We ran r²SCAN on ZnSiP2 [P-4m2] (carriers: holes, per-atom: 0.1) and found that its superconducting temperature with 0.1 holes per atom in r2SCAN is 0.0 K, its superconducting temperature by anisotropic theory with 0.1 holes per atom in r2SCAN is 0.1 K, its electron-phonon coupling λ with 0.1 holes per atom in r2SCAN is 0.31 and its logarithmic mean energy of the phonons that couple with 0.1 holes per atom in r2SCAN is 17.3 meV. We ran r²SCAN on BeSiP<sub>2</sub> [P-4m2] (carriers: holes, per-atom: 0.1) and found that its superconducting temperature with 0.1 holes per atom in r2SCAN is 6.5 K, its superconducting temperature by anisotropic theory with 0.1 holes per atom in r2SCAN is 6.8 K, its electron-phonon coupling λ with 0.1 holes per atom in r2SCAN is 0.58 and its logarithmic mean energy of the phonons that couple with 0.1 holes per atom in r2SCAN is 31.1 meV.